[r2SCAN-D4//ωB97X-D3(BJ)] gaseous CFI3, name: fluorotriiodomethane (remark: this method's mean absolute error is over its lab check's limit): vertical ionization energy = 8.77 eV